DFT results

compound & space group & system & functional & remark & result \\
\hline
ordered Sc$_{0.5}$In$_{0.5}$N & P3m1, No. 156 & C dopant on a N site (next to 3 In and 1 Sc), 1 in 18 & r2SCAN & - & total spin magnetic moment of the cell 1 μB; highest spin moment of any atom 0.483 μB \\
stannite-type Cu$_{2}$MnSnS$_{4}$ & - & Cd dopant on a Cu site, 1 in 8 & HSE03 & - & total spin magnetic moment of the cell 19.08 μB; highest spin moment of any atom 4.125 μB \\
Pb$_{3}$ZrTi$_{2}$O$_{9}$ & P4mm, No. 99 & neutral vacancy on the O sublattice (site 4 of 6), 30-atom cell, from the pure elements & LDA & doubtful: it includes the strain energy of another functional's geometry & E$_{f}$ 5.57 eV \\
TiNbCN & R3m, No. 160 & - & PBE & doubtful: it includes the strain energy of another functional's geometry & ΔH$_{f}$ -1.14 eV/atom \\
tetragonal rutile VO$_{2}$ & - & (001)-oriented surface, 4.2 Å film & r2SCAN & - & IP 5.11 eV \\
Zr$_{2}$Ir & I4/mcm, No. 140 & (101)-oriented surface, 10.6 Å film & LDA & - & workfunction 3.98 eV \\
CoZnAsBr & R3m, No. 160 & (11-20)-oriented surface, 5.3 Å film & RPBE & - & electronic DOS in a window of about ±0.2 eV centered on the Fermi energy 0.780 states/eV per atom \\
Pb4SiGe & P4/mmm & - & SevenNet-l3i5 (machine-learned potential) & - & volume 30.0 Å³/atom \\